Calculated properties

Crystal  Case  Functional  Remark  a$_{iso}$(¹¹⁹Sn) [MHz]  A$_{dip}$(¹¹⁹Sn) (A∥ = A$_{iso}$ + 2A_dip) [MHz]
rutile SnO$_2$  Nb–Zn defect pair (Nb$_{\mathrm{Sn}}$–Zn$_{\mathrm{Sn}}$), charge 0, spin 1/2, about Cs symmetry, nucleus: Sn with 6 O at 2.00 to 2.17 Å, 2.17 Å from the atom with the most spin  PBEsol on HSE06 geometries  the isotropic part lacks core polarization  156  4.23